Simulation summary

Within r2SCAN, LaCo2Al in #51 is found to have a density of 6.33 g/cm^3, an atomization energy per atom of 4.45 eV atom⁻¹ and a DOS at E_F of 0.75 per eV per atom. SrLuCuS3 in Cmcm was studied in r2SCAN, where its density equals 5.55 g/cm^3, its energy relative to competing phases equals -46 meV/atom and its atomization energy per atom equals 5.07 eV atom⁻¹. Within r2SCAN, Ni3Si2 in #62 is found to have a density of 6.69 g/cm^3, an energy relative to competing phases of 41 meV/atom, an atomization energy per atom of 5.13 eV atom⁻¹ and a DOS at E_F of 0.51 per eV per atom. In the lab, Ni3Si2 (orthorhombic, Cmc21) shows a density of 6.75 g/cm³. Ni6GeSe2 in #189 was studied in HSE06, where its density equals 7.94 g/cm^3. PbHg3S4 in I-42m was studied in r2SCAN, where its density equals 6.92 g/cm^3 and its atomization energy per atom equals 2.24 eV atom⁻¹. Within r2SCAN+rVV10, MgPt2Al in #139 is found to have a density of 12.53 g/cm^3, an atomization energy per atom of 5.42 eV atom⁻¹ and a DOS at E_F of 0.214 per eV per atom. Zr4Be2Al2C7 in P-3m1 was studied in r2SCAN, where its density equals 4.90 g/cm^3, its energy relative to competing phases equals 260 meV/atom, its atomization energy per atom equals 6.46 eV atom⁻¹ and its DOS at E_F equals 0.15 per eV per atom. Hf3BeSi2Te in Cmcm was studied in r2SCAN+rVV10, where its density equals 9.48 g/cm^3, its atomization energy per atom equals 5.98 eV atom⁻¹ and its DOS at E_F equals 0.206 per eV per atom. HgAl2SiAs4 in #24 was studied in r2SCAN+rVV10, where its density equals 5.22 g/cm^3, its energy relative to competing phases equals 46 meV/atom and its atomization energy per atom equals 3.46 eV atom⁻¹. Within r2SCAN, ZrOsP in #189 is found to have a density of 11.27 g/cm^3, an energy relative to competing phases of 26 meV/atom, an atomization energy per atom of 6.74 eV atom⁻¹ and a DOS at E_F of 0.67 per eV per atom. Within r2SCAN+rVV10, RbYHf2O6 in #123 is found to have a density of 6.29 g/cm^3, an energy relative to competing phases of 151 meV/atom and an atomization energy per atom of 6.99 eV atom⁻¹. Within r2SCAN, NiAu3Al8 in #221 is found to have a density of 6.92 g/cm^3, an energy relative to competing phases of 11 meV/atom, an atomization energy per atom of 4.12 eV atom⁻¹ and a DOS at E_F of 0.32 per eV per atom. Within r2SCAN, Co3CuSi4 in R3 is found to have a density of 6.71 g/cm^3, an energy relative to competing phases of 120 meV/atom, an atomization energy per atom of 4.87 eV atom⁻¹ and a DOS at E_F of 0.40 per eV per atom. hexagonal NbB2 (spin polarization neglected) was studied in r2SCAN, where its density equals 6.87 g/cm^3, its atomization energy per atom equals 7.03 eV atom⁻¹ and its DOS at E_F equals 0.33 per eV per atom. Measurements on NbB2 (P6/mmm) find a cohesive energy of 480.3 kcal/mol (derived from formation enthalpy at 298 K). Measurements on NbB2 (hexagonal, P6/mmm) find a density of 6.97 g/cm³. Within r2SCAN, Ta6PdSn in Pmma is found to have a density of 15.03 g/cm^3, an energy relative to competing phases of 136 meV/atom, an atomization energy per atom of 6.91 eV atom⁻¹ and a DOS at E_F of 0.81 per eV per atom. Within r2SCAN, HfIr5Ga2 in #123 is found to have a density of 18.21 g/cm^3, an energy relative to competing phases of -3 meV/atom, an atomization energy per atom of 6.61 eV atom⁻¹ and a DOS at E_F of 0.29 per eV per atom. Ti2BiAs in #194 was studied in OFR2, where its density equals 8.06 g/cm^3 and its DOS at E_F equals 0.39 per eV per atom. Within r2SCAN, Sr2CuO2Cl in #166 is found to have a density of 3.99 g/cm^3, an energy relative to competing phases of -1 meV/atom and an atomization energy per atom of 4.80 eV atom⁻¹. Within r2SCAN, Al4RhF15 in #148 is found to have a density of 3.79 g/cm^3, an energy relative to competing phases of 18 meV/atom and an atomization energy per atom of 5.09 eV atom⁻¹. Within r2SCAN+rVV10, ordered Mg0.5Hg0.5Te in #160 is found to have a density of 5.86 g/cm^3, an energy relative to competing phases of 11 meV/atom and an atomization energy per atom of 2.48 eV atom⁻¹. Within r2SCAN, LiSrLa3ZnSb2O12 in #4 is found to have a density of 6.55 g/cm^3, an energy relative to competing phases of 1 meV/atom and an atomization energy per atom of 5.50 eV atom⁻¹. Within r2SCAN, ZrRu2B2 in #70 is found to have a density of 7.79 g/cm^3, an atomization energy per atom of 6.60 eV atom⁻¹ and a DOS at E_F of 0.394 per eV per atom. Ti4ON in #109 was studied in r2SCAN+rVV10, where its density equals 5.04 g/cm^3, its energy relative to competing phases equals 23 meV/atom, its atomization energy per atom equals 6.30 eV atom⁻¹ and its DOS at E_F equals 0.44 per eV per atom. Within r2SCAN, Be3ScN3 in #148 is found to have a density of 3.25 g/cm^3, an energy relative to competing phases of 111 meV/atom and an atomization energy per atom of 5.64 eV atom⁻¹.